DFT results

Calculations on Nb4GaB2P (space group P-6m2, No. 187) with r2SCAN yield an electrons per atom (filled shells, B 2p) of 2.4, a band centre from the Fermi level (filled shells, B 2p) of -2.89 eV, an electrons per atom (filled shells, P 3p) of 3.5 and a band centre from the Fermi level (filled shells, P 3p) of -3.89 eV. With r2SCAN, we obtain for Sc3Ag3Ge2Si (space group P-62m, No. 189) an electrons per atom (filled shells, Sc 3d) of 1.9, a band centre from the Fermi level (filled shells, Sc 3d) of -2.21 eV, an electrons per atom (filled shells, Ag 4d) of 9.7, a band centre from the Fermi level (filled shells, Ag 4d) of -5.70 eV, an electrons per atom (filled shells, Ge 4s) of 1.5 and a band centre from the Fermi level (filled shells, Ge 4s) of -9.18 eV. Calculations on LaAl2 (space group P6_3/mmc, No. 194) with r2SCAN yield an electrons per atom (filled shells, La 5d) of 2.4, a band centre from the Fermi level (filled shells, La 5d) of -1.93 eV, an electrons per atom (filled shells, La 4f) of 0.2, a band centre from the Fermi level (filled shells, La 4f) of -1.22 eV, an electrons per atom (filled shells, Al 3p) of 2.0 and a band centre from the Fermi level (filled shells, Al 3p) of -2.64 eV. Calculations on Sr3In7Ga4 (space group C2/m, No. 12) with r2SCAN yield an electrons per atom (filled shells, In 5s) of 1.2, a band centre from the Fermi level (filled shells, In 5s) of -5.37 eV, an electrons per atom (filled shells, In 5p) of 2.1, a band centre from the Fermi level (filled shells, In 5p) of -3.14 eV, an electrons per atom (filled shells, Ga 4s) of 1.2 and a band centre from the Fermi level (filled shells, Ga 4s) of -6.24 eV. Calculations on RhPtAs (space group F-43m) with r2SCAN yield an electrons per atom (filled shells, As 4p) of 3.4 and a band centre from the Fermi level (filled shells, As 4p) of -6.29 eV. Calculations on KTlMoCl6 (space group P-31c, No. 163) with r²SCAN+U+rVV10 yield an electrons per atom (filled shells, Cl 3p) of 5.4 and a band centre from the valence band top (filled shells, Cl 3p) of -2.13 eV. Calculations on TlZnVF6 (space group Imma) with r²SCAN+U yield an electrons per atom (filled shells, Tl 6s) of 1.9, a band centre from the valence band top (filled shells, Tl 6s) of -4.28 eV, an electrons per atom (filled shells, Tl 6p) of 0.3, a band centre from the valence band top (filled shells, Tl 6p) of -4.85 eV, an electrons per atom (filled shells, Zn 3d) of 10 and a band centre from the valence band top (filled shells, Zn 3d) of -4.80 eV. Calculations on Pb2AuBr6 (space group P21/c) with r²SCAN+rVV10 yield an electrons per atom (filled shells, Pb 6s) of 2.0, a band centre from the valence band top (filled shells, Pb 6s) of -7.39 eV, an electrons per atom (filled shells, Pb 6p) of 1.4, an electrons per atom (filled shells, Au 5d) of 9.5, a band centre from the valence band top (filled shells, Au 5d) of -3.57 eV and an electrons per atom (filled shells, Br 4p) of 5.4. Calculations on Mn(SO4)F (space group P-1, No. 2) with r²SCAN+U yield an electrons per atom (filled shells, Mn 3d) of 4.8, a band centre from the valence band top (filled shells, Mn 3d) of -3.44 eV, an electrons per atom (filled shells, S 3p) of 1.2, a band centre from the valence band top (filled shells, S 3p) of -6.74 eV, an electrons per atom (filled shells, O 2p) of 4.9 and a band centre from the valence band top (filled shells, O 2p) of -3.49 eV. With r²SCAN+U, we obtain for Cu2SnV3(PO4)6 (space group P1, No. 1) an electrons per atom (filled shells, Cu 3d) of 9.5, a band centre from the valence band top (filled shells, Cu 3d) of -1.51 eV, an electrons per atom (filled shells, Sn 5s) of 0.6, a band centre from the valence band top (filled shells, Sn 5s) of -10.33 eV, an electrons per atom (filled shells, Sn 5p) of 0.9 and a band centre from the valence band top (filled shells, Sn 5p) of -7.77 eV. Calculations on Ba3Cu2O4F2 (space group I4/mmm, No. 139) with r²SCAN+U yield an electrons per atom (filled shells, Ba 5p) of 5.9, a band centre from the valence band top (filled shells, Ba 5p) of -11.26 eV, an electrons per atom (filled shells, Cu 3d) of 9.3, a band centre from the valence band top (filled shells, Cu 3d) of -3.90 eV, an electrons per atom (filled shells, O 2p) of 5.3 and a band centre from the valence band top (filled shells, O 2p) of -2.11 eV. Calculations on BaIr2Zn3 (space group Cmcm) with r2SCAN yield an electrons per atom (filled shells, Ba 5p) of 6.0, a band centre from the Fermi level (filled shells, Ba 5p) of -13.72 eV, an electrons per atom (filled shells, Ir 5d) of 8.6, a band centre from the Fermi level (filled shells, Ir 5d) of -2.22 eV, an electrons per atom (filled shells, Zn 3d) of 10 and a band centre from the Fermi level (filled shells, Zn 3d) of -7.12 eV. Calculations on Na3Cr2MoO6 (space group C2/m, No. 12) with r²SCAN+U yield an electrons per atom (filled shells, Cr 3d) of 4.1, a band centre from the valence band top (filled shells, Cr 3d) of -2.51 eV, an electrons per atom (filled shells, Mo 4d) of 4.1, a band centre from the valence band top (filled shells, Mo 4d) of -2.71 eV, an electrons per atom (filled shells, O 2p) of 5.1 and a band centre from the valence band top (filled shells, O 2p) of -3.66 eV. With r²SCAN+rVV10, we obtain for Na4ZnP2 (space group R-3m) an electrons per atom (filled shells, Zn 3d) of 9.9, a band centre from the valence band top (filled shells, Zn 3d) of -6.90 eV, an electrons per atom (filled shells, P 3p) of 4.7 and a band centre from the valence band top (filled shells, P 3p) of -1.30 eV. Calculations on ScNiGa3 (space group Pnma, No. 62) with r2SCAN yield an electrons per atom (filled shells, Sc 3d) of 1.9, a band centre from the Fermi level (filled shells, Sc 3d) of -1.87 eV, an electrons per atom (filled shells, Ni 3d) of 8.9, a band centre from the Fermi level (filled shells, Ni 3d) of -2.33 eV, an electrons per atom (filled shells, Ga 4s) of 1.1 and a band centre from the Fermi level (filled shells, Ga 4s) of -6.71 eV. Calculations on NaTl2AgI4 (space group P2/m, No. 10) with r²SCAN+rVV10 yield an electrons per atom (filled shells, Tl 6s) of 2.0, a band centre from the valence band top (filled shells, Tl 6s) of -4.38 eV, an electrons per atom (filled shells, Tl 6p) of 1.0, an electrons per atom (filled shells, Ag 4d) of 9.9, a band centre from the valence band top (filled shells, Ag 4d) of -2.79 eV and an electrons per atom (filled shells, I 5p) of 5.4.